Relaxed structures from a DFT study of La on Hf's site in a stack of amorphous HfO2 between TiN(001) electrodes

They can include metastable forms and reference structures, such as a clean host or a free molecule. Learned potentials proposed many of the starting structures, and made any amorphous part.

A periodic cell (Hf52LaN65O106Ti65), relaxed in HSE06:
289
Lattice="10.79 0 0 0 10.79 0 -0.3902 -0.1193 27.2244" pbc="T T T"
Ti 4.108 3.244 0.006
N 10.312 4.467 0.02
N 5.326 7.792 0.019
N 9.418 8.662 0.018
N 0.343 0.316 0.077
Ti 2.403 0.712 0.064
N 4.498 1.157 0.093
Ti 6.57 1.687 0.077
N 8.637 1.995 0.1
Ti 10.705 2.276 0.129
Ti 8.148 4.095 0.081
Ti 1.676 4.912 0.094
Ti 5.673 5.721 0.065
N 7.799 6.161 0.094
Ti 9.893 6.604 0.084
N 1.163 6.945 0.061
Ti 3.244 7.352 0.072
Ti 7.365 8.117 0.088
Ti 0.712 9.08 0.128
Ti 4.908 9.887 0.097
Ti 9.092 10.756 0.137
Ti 2.868 9.451 2.038
N 2.418 0.749 2.133
N 10.723 2.411 2.124
Ti 2.011 2.821 2.101
N 4.076 3.248 2.092
Ti 6.159 3.607 2.072
N 8.223 4.074 2.126
Ti 10.308 4.517 2.097
N 1.596 4.884 2.116
Ti 3.629 5.349 2.077
N 5.738 5.728 2.105
N 3.252 7.377 2.127
N 7.392 8.22 2.128
Ti 9.473 8.585 2.06
Ti 6.918 10.356 2.059
N 9.063 10.721 2.145
Ti 0.353 0.35 2.195
Ti 4.504 1.125 2.151
N 6.571 1.589 2.153
Ti 8.661 2.034 2.171
Ti 7.84 6.122 2.183
N 9.887 6.559 2.159
Ti 1.16 6.93 2.165
Ti 5.342 7.834 2.167
N 0.771 9.045 2.162
N 4.896 9.873 2.154
N 4.5 1.167 4.228
N 8.649 1.993 4.236
Ti -0.059 2.376 4.174
N 2.02 2.826 4.217
Ti 4.098 3.287 4.202
N 6.16 3.657 4.211
Ti 8.207 4.07 4.212
N 10.313 4.491 4.213
Ti 1.65 4.887 4.162
N 3.664 5.316 4.215
Ti 5.69 5.754 4.214
N 7.822 6.159 4.228
N 1.184 6.984 4.221
Ti 3.266 7.393 4.229
N 5.338 7.809 4.206
N 9.482 8.637 4.238
Ti 0.764 9.104 4.212
N 2.849 9.471 4.227
Ti 4.906 9.834 4.244
N 6.988 10.294 4.218
N 0.363 0.342 4.257
Ti 2.416 0.741 4.269
Ti 6.59 1.539 4.278
Ti 9.909 6.602 4.289
Ti 7.404 8.259 4.259
Ti 9.095 10.696 4.276
Ti 0.35 0.357 6.314
N 2.423 0.788 6.334
Ti 4.518 1.212 6.343
N 6.591 1.589 6.317
Ti 8.624 2.041 6.304
N -0.062 2.421 6.348
Ti 2.018 2.819 6.312
N 4.087 3.239 6.298
Ti 6.145 3.627 6.305
N 8.245 4.071 6.316
Ti 10.36 4.538 6.3
N 1.606 4.907 6.341
N 5.756 5.738 6.291
Ti 7.87 6.116 6.3
N 9.909 6.557 6.345
Ti 1.141 6.978 6.267
N 3.265 7.394 6.298
Ti 5.372 7.829 6.257
N 7.44 8.225 6.346
N 0.77 9.069 6.318
N 4.929 9.893 6.335
Ti 3.671 5.267 6.375
Ti 9.535 8.596 6.385
Ti 2.821 9.513 6.41
Ti 7.008 10.323 6.363
N 9.075 10.722 6.358
Ti 3.284 7.369 8.238
Ti 6.606 1.499 8.344
N 6.175 3.663 8.325
Ti 5.741 5.784 8.334
Ti 2.376 0.797 8.368
N 2 2.867 8.389
Ti 4.096 3.367 8.359
Ti 8.226 4.013 8.352
N 10.337 4.498 8.373
N 7.848 6.14 8.444
Ti 9.998 6.552 8.383
N 1.206 7.004 8.368
N 5.354 7.831 8.377
Ti 7.405 8.286 8.37
Ti 0.799 9.036 8.366
Ti 4.953 9.803 8.358
Ti 9.124 10.731 8.42
N 0.394 0.368 8.465
N 4.487 1.215 8.509
N 8.628 1.997 8.484
Ti -0.053 2.504 8.48
Ti 1.58 4.904 8.485
N 3.673 5.381 8.519
N 9.534 8.646 8.544
N 2.879 9.437 8.514
N 7 10.256 8.499
O 8.284 4.081 10.316
O 10.53 2.38 10.401
O 5.771 5.785 10.362
O 9.21 -0.026 10.478
O 2.493 0.642 10.544
O 6.588 1.256 10.483
O 4.139 3.393 10.464
O 0.811 9.261 10.459
O 4.777 10.101 10.538
O 1.696 5.212 10.56
Hf 7.74 5.987 10.625
O 9.88 6.558 10.555
O 7.687 8.158 10.554
Hf 2.879 9.288 10.645
Hf 4.51 1.482 10.72
Hf 3.791 5.385 10.726
Hf 8.423 2.186 11.003
O 3.421 7.414 11.114
Hf 9.713 8.677 11.089
Hf 0.418 0.67 11.16
Hf 6.662 9.894 11.379
Hf 0.466 5.682 12.098
O 7.236 2.924 12.445
O 5.697 8.435 12.454
O 8.402 9.536 12.544
O 9.608 1.554 12.615
O 7.726 5.778 12.631
O 4.042 1.85 12.703
O 0.012 10.014 12.678
O 1.352 1.41 12.802
O 4.254 5.472 12.803
O 10.311 7.521 12.767
O 2.689 9.381 12.795
O 6.349 0.25 12.94
O 10.087 4.306 12.913
O 1.975 4.071 13.092
Hf 4.145 7.531 13.304
O 1.691 6.656 13.517
Hf 2.883 0.563 13.826
Hf 3.849 3.69 13.776
Hf 7.767 4.154 13.782
La 7.667 7.745 13.822
Hf 0.49 2.938 13.936
Hf 0.957 8.629 13.891
Hf 9.213 0.076 13.988
O 5.54 7.178 14.732
O 4.414 10.225 14.778
Hf 6.139 0.621 14.861
O 7.933 1.589 14.858
O 2.388 2.247 14.913
O 6.222 4.607 14.962
O 4.909 2.229 15.143
O 2.923 7.87 15.14
O 10.215 9.365 15.092
O 7.641 9.788 15.083
O -0.201 1.379 15.235
O 1.823 10.183 15.185
O 8.976 3.884 15.377
O 0.577 4.585 15.429
O 3.438 4.553 15.573
Hf 1.984 5.984 15.592
O 8.176 6.518 15.744
Hf 6.156 6.083 16.34
O 0.288 7.004 16.271
Hf 3.71 9.353 16.466
Hf 8.956 2.246 16.572
Hf 9.728 5.391 16.564
Hf 0.377 10.503 16.614
Hf 3.524 2.567 16.662
O 9.214 0.289 16.935
O 6.148 10.614 16.863
O 3.23 0.629 17.127
Hf 7.919 9.525 17.108
O 4.76 7.695 17.154
O 7.356 2.352 17.675
O 10.163 3.516 17.682
O 2.199 6.279 17.694
O 1.89 9.232 17.702
O 4.979 5.078 17.835
O 7.594 5.161 17.814
O 7.169 7.807 18.049
O 10.057 9.102 18.032
O 0.9 1 18.096
O 4.941 2.393 18.071
O 2.331 3.489 18.06
Hf 0.714 7.568 18.351
O 9.966 6.245 18.468
O 4.387 9.797 18.528
Hf 6.354 3.76 18.732
Hf 5.918 0.727 18.766
O 7.692 10.49 18.882
Hf 3.257 5.145 18.989
Hf 2.593 0.029 19.071
Hf 0.629 2.78 19.143
Hf 5.293 8.019 19.09
Hf 8.195 6.447 19.477
O 9.692 1.51 19.798
Hf 9.535 10.263 19.809
O 3.75 6.955 19.99
O 6.8 2.055 20.105
O 4.392 0.961 20.233
O 6.291 6.602 20.211
O 0.714 10.065 20.185
O 4.66 4.135 20.28
O 7.522 4.483 20.331
O 1.117 7.019 20.33
O 8.594 8.44 20.283
O 1.928 1.59 20.429
O 10.289 3.779 20.538
O 2.025 4.294 20.458
O 5.961 9.383 20.569
O 3.033 9.597 20.795
Hf 8.511 2.751 20.878
O 9.283 6.204 21.256
Hf 3.403 2.806 21.513
Hf 0.391 5.352 21.471
Hf 5.707 5.292 21.731
Hf 2.74 7.596 21.763
Hf 4.69 10.393 21.821
Hf 1.527 -0.036 21.909
Hf 7.585 8.99 21.922
O 9.046 10.546 21.881
O 3.288 0.921 22.583
O 4.947 3.476 22.745
O 4.132 6.139 22.699
O 6.63 7.209 22.724
O 8.417 2.328 22.783
O 1.676 6.192 22.811
O 4.258 8.617 22.777
O 2.23 3.498 23.014
O 1.705 9.085 22.967
O 6.397 10.329 22.995
O 0.528 1.181 23.102
O 7.05 4.753 23.09
O 10.069 4.789 23.149
Hf 8.523 6.152 23.125
O 8.97 8.155 23.151
Hf 9.435 0.989 23.654
Hf 2.951 5.218 24.303
Hf 5.152 7.547 24.325
Hf 5.936 3.599 24.646
Hf 1.729 2.386 24.73
O 5.114 5.561 25.022
O 3.072 7.243 25.014
Hf 2.322 9.261 25.012
O 8.556 10.51 24.994
O 6.138 1.618 25.102
O 10.354 2.305 25.105
O 3.62 3.314 25.149
O 9.275 6.379 25.105
Hf 9.209 8.459 25.147
Hf 6.384 10.443 25.109
O 2.139 0.503 25.207
Hf 9.871 4.326 25.152
O 1.203 4.558 25.19
O 6.928 8.278 25.169
O 4.532 9.531 25.151
O 7.878 3.906 25.289
O 0.334 8.954 25.257
N 1.629 2.64 27.091
N 5.742 3.578 27.071
N 3.258 5.195 27.188
N 2.441 9.309 27.159
N 6.587 10.216 27.213
